Simulation summary

LAK on r2SCAN geometries predicts that a Ga atom (bonded to 5 O; 3.01 Å from the defect) at interstitial H (charge +1; as a hydroxyl; nearest metals In at 2.5 Å, Ga at 2.5 Å, In at 2.6 Å, Ga at 3.0 Å and Ga at 3.0 Å) in a-InGaZnO (In:Ga:Zn = 1:2:1) (remark: such values missed their lab check; a learned potential made the glass; includes a lasting rearrangement of the glass) has a C_Q (e²qQ/h) of ⁷¹Ga of 9.4 MHz. LAK on r2SCAN geometries predicts that a Ga atom (bonded to 4 O at 1.84 to 1.88 Å) in a-InGaZnO (In:Ga:Zn = 1:3:2) (defect-free, quenched sample 4) (remark: such values missed their lab check; a learned potential made the glass) has a C_Q (e²qQ/h) of ⁷¹Ga of -17.0 MHz. r²SCAN gives a Ga atom (bonded to 4 O; to 5 O without the defect; 2.32 Å from the defect) at an O vacancy holding one H (charge +1; as H on metal; the missing O was bonded to 3 Ga; nearest metals Ga at 1.8 Å, Ga at 2.0 Å, Ga at 2.3 Å, Zn at 3.2 Å and Ga at 3.3 Å) in amorphous Ga-Zn mixed oxide with a molar Ga-to-Zn ratio of 2:1 (remark: such values missed their lab check; a learned potential made the glass) a C_Q (e²qQ/h) of ⁷¹Ga of -12.9 MHz and a quadrupole asymmetry parameter η of 0.83. LAK on r2SCAN geometries gives a Ga atom (bonded to 5 O at 1.85 to 2.03 Å) (the lower in coupling of 2 such) in InGaZnO$_4$ (amorphous, quench rate = 270 K/ps) (defect-free, quenched sample 3) (remark: such values missed their lab check; a learned potential made the glass) a C_Q (e²qQ/h) of ⁷¹Ga of -18.4 MHz.